Calculated properties

orthorhombic ordered AlP0.2As0.6Sb0.2 (space group Imm2) / PBEsol (remark: without LO-TO splitting) / ω_max(Γ) 413 cm-1
cubic CaTiPb2O6 (space group F-43m), using the CaZrPb2O6 cell parameters / HSE06 / mean NN distance 2.197 angstrom / mean Ti-site bond distance (CN = 6) 1.987 angstrom